{"compound": "V_O near the a-Hf0.5Zr0.5O2/a-SiO2 interface", "system": "2-coordinated site (all Si) in amorphous SiO2, 3.1 Å away from interface 1", "method": "DFT-HSE06", "remark": "one site in one model; not converged with the cell's size; this method missed its lab check", "(+2/0) charge transition level above the VBM of amorphous Hf0.5Zr0.5O2 [eV]": 2.88, "(+2/0) charge transition level below the CBM of amorphous Hf0.5Zr0.5O2 [eV]": 2.43, "(+2/0) charge transition level above the VBM of amorphous SiO2 [eV]": 3.64, "(+2/0) charge transition level below the CBM of amorphous SiO2 [eV]": 3.84}